In₂GeO₂ (P2/m, monoclinic)
functional: r2SCAN
crystallographic density Dx: 5.71 g cm⁻³
energy relative to the most stable decomposition products: 19 meV atom⁻¹
atomization energy per atom: 4.09 eV per atom

Mg₃YAsP₂ (P3m1, trigonal)
functional: r2SCAN+rVV10
crystallographic density Dx: 3.41 g cm⁻³
energy relative to the most stable decomposition products: 36 meV atom⁻¹
atomization energy per atom: 3.92 eV per atom
DOS at EF: 0.04 per eV per atom

VWSi2 (Pmma)
functional: r2SCAN
crystallographic density Dx: 8.79 g cm⁻³
energy relative to the most stable decomposition products: 62 meV atom⁻¹
atomization energy per atom: 5.86 eV per atom
DOS at EF: 0.41 per eV per atom

lithium scandium cobalt antimonide (LiScCoSb) (F4̄3m, cubic)
functional: r2SCAN
crystallographic density Dx: 6.44 g cm⁻³
atomization energy per atom: 3.76 eV per atom

intermetallic Fe₃Co₂Ga₃ (R3m, rhombohedral)
functional: r2SCAN
crystallographic density Dx: 8.48 g cm⁻³
energy relative to the most stable decomposition products: 120 meV atom⁻¹
atomization energy per atom: 4.06 eV per atom
DOS at EF: 0.52 per eV per atom

bismuth platinum gallium selenide (BiPtGaSe₄) (C2/m, monoclinic), spin-unpolarized
functional: r2SCAN+rVV10
crystallographic density Dx: 7.64 g cm⁻³
atomization energy per atom: 3.69 eV per atom

intermetallic LiMn₂Pd₃ (Pmma, orthorhombic)
functional: r2SCAN
crystallographic density Dx: 8.41 g cm⁻³
energy relative to the most stable decomposition products: 1 meV atom⁻¹
atomization energy per atom: 3.89 eV per atom
DOS at EF: 0.25 per eV per atom

WRuO₄N (P4̄2₁m, tetragonal)
functional: r2SCAN+rVV10
crystallographic density Dx: 7.79 g cm⁻³
energy relative to the most stable decomposition products: 4 meV atom⁻¹
atomization energy per atom: 6.07 eV per atom

CsMn4NCl6 (F-43m)
functional: r2SCAN+U+rVV10
crystallographic density Dx: 3.28 g cm⁻³
energy relative to the most stable decomposition products: 58 meV atom⁻¹

SbTe₃ (R3̄m, rhombohedral)
functional: r2SCAN+rVV10
crystallographic density Dx: 6.35 g cm⁻³
energy relative to the most stable decomposition products: 26 meV atom⁻¹
atomization energy per atom: 2.63 eV per atom

bismuth ruthenium oxide (BiRuO₅) (P1̄, triclinic)
functional: r2SCAN+rVV10
crystallographic density Dx: 6.96 g cm⁻³
energy relative to the most stable decomposition products: 71 meV atom⁻¹
atomization energy per atom: 4.36 eV per atom

niobium cobalt germanide (Nb₅Co₄Ge) (C2/m, monoclinic)
functional: r2SCAN
crystallographic density Dx: 8.82 g cm⁻³
energy relative to the most stable decomposition products: 62 meV atom⁻¹
atomization energy per atom: 5.68 eV per atom
DOS at EF: 0.71 per eV per atom